First-principles data

With r²SCAN+D3(BJ)-ATM, we obtain for TiTaO4 (space group P21/c) (remark: doubtful: it includes the strain energy of another functional's geometry) a formation energy per atom of -3.15 eV per atom.
With r2SCAN, we obtain for Y2Sc2HfZrO10 (space group Cm) a formation energy per atom of -3.86 eV per atom.
With r²SCAN+SOC, we obtain for AlTh2 (space group I4/mcm) (remark: doubtful: it includes the strain energy of another functional's geometry) a formation energy per atom of -0.28 eV per atom.
Calculations on YLaO3 (space group C2/m) with MACE-MPA-0+D3(BJ) (machine-learned potential) yield a formation energy per atom of -3.69 eV per atom.
Calculations on MgSiSb2 (space group Pna2_1) with MACE-MPA-0+D3(BJ) (machine-learned potential) yield a formation energy per atom of 0.02 eV per atom.
Calculations on layered perovskite VSr2O4 with PBE (remark: doubtful: it includes the strain energy of another functional's geometry) yield a formation energy per atom of -2.76 eV per atom.
Calculations on AlGa3As3Sb (space group Pmm2) with rSCAN (remark: doubtful: it includes the strain energy of another functional's geometry) yield a formation energy per atom of -0.43 eV per atom.
Calculations on Co6TiGe6 (space group P6/mmm) with PBE yield a formation energy per atom of -0.28 eV per atom.
Calculations on NiPd (space group R-3m) with MACE-MPA-0 (machine-learned potential) yield a formation energy per atom of 0.07 eV per atom.
Calculations on AlIn4Sb4As (space group P1) with PBE+SOC (remark: doubtful: it includes the strain energy of another functional's geometry) yield a formation energy per atom of -0.17 eV per atom.
With PET-MAD-S 1.6 (machine-learned potential), we obtain for an atomically thin sheet of Mo4Se3STe4 a formation energy per atom of -0.51 eV per atom.
Calculations on GaVC2 (space group R3m) with optB86b-vdW (remark: doubtful: it includes the strain energy of another functional's geometry) yield a formation energy per atom of 0.36 eV per atom.
With PBE, we obtain for CsHSeO4 (space group P2_1/c) (remark: doubtful: it includes the strain energy of another functional's geometry) a formation energy per atom of -1.12 eV per atom.
With SevenNet-l3i5 (machine-learned potential), we obtain for SnGeF4 (space group P2_1) (remark: doubtful: it includes the strain energy of another functional's geometry) a formation energy per atom of -2.23 eV per atom.
Calculations on MgGeO3 ilmenite with AM05 (remark: doubtful: it includes the strain energy of another functional's geometry) yield a formation energy per atom of -2.11 eV per atom. Experiment gives MgGeO3 (phase not stated) a formation enthalpy of -1208.3 kJ/mol, or -2.5046 eV/atom (298 K).
With r2SCAN, we obtain for MoAsF (space group R3m) (remark: doubtful: it includes the strain energy of another functional's geometry) a formation energy per atom of -0.99 eV per atom.
With LDA, we obtain for Al2InScO6 (space group R3) a formation energy per atom of -3.17 eV per atom.
Calculations on Y2AlInN4 (space group Pmm2) with WC yield a formation energy per atom of -1.07 eV per atom.
Calculations on VMn (space group Pm-3m) with LDA yield a formation energy per atom of -0.33 eV per atom.
Calculations on an atomically thin sheet of NbSSe (space group P-3m1) (1 layer) with PBE+D3(BJ) yield a formation energy per atom of -0.89 eV per atom.
With PBEsol, we obtain for TiVMo6N8 (space group P-3m1) a formation energy per atom of -0.86 eV per atom.
Calculations on In4TeSe2S (space group Pm) with LDA (remark: doubtful: it includes the strain energy of another functional's geometry) yield a formation energy per atom of -0.44 eV per atom.
With PBE+D3, we obtain for Zn2CdMgO4 (space group P3m1) (remark: doubtful: it includes the strain energy of another functional's geometry) a formation energy per atom of -1.68 eV per atom.
Calculations on Al3ZrHf4 (space group P-6m2) with PBEsol yield a formation energy per atom of -0.22 eV per atom.